Computed values

When CuCo7 (P-6m2) is calculated with HSE06 (remark: doubtful: the cell isn't fully relaxed), the average volume per atom is 12.1 A^3/atom.
We ran PBEsol on TaAl2 (Fddd) and found that its average volume per atom is 16.4 A^3/atom.
We ran HSE06 on Mg2LuSbO6 (R3) and found that its average volume per atom is 11.5 A^3/atom.
We ran HSE06 on Cu3CS4 (I-42m) (-0.5% uniaxial strain parallel to [001]) and found that its average volume per atom is 15.6 A^3/atom.
When HfCoNiSi2 (Cccm) ((001) plane strained biaxially by -1.2%) is calculated with r2SCAN, the average volume per atom is 13.0 A^3/atom.
We ran PBEsol on Nb8V (I4/mmm) and found that its average volume per atom is 17.0 A^3/atom.
When Ni3AuIn2 (P6/mmm) ((0001) plane strained biaxially by -1.6%) is calculated with r2SCAN, the average volume per atom is 16.3 A^3/atom.
When Ag2InSbSe4 (Cmme) is calculated with PBEsol, the average volume per atom is 22.3 A^3/atom.